When NaLi2Nb3Rh3In3 (Imm2) is calculated with DFT-PBEsol, the G_VRH is 66.22 GPa, the isotropic Young's modulus in the Voigt–Reuss–Hill (VRH) scheme is 172.4 GPa, the ω_max(Γ) of the simulation cell is 411.2 1/cm, the enthalpy of mixing ΔH_mix from the F-43m end members LiNbRhIn and NaNbRhIn is 5.729 meV/atom, the Poisson's ratio (Voigt–Reuss–Hill average) is 0.302 and the polycrystalline longitudinal sound velocity is 5.255 km/s.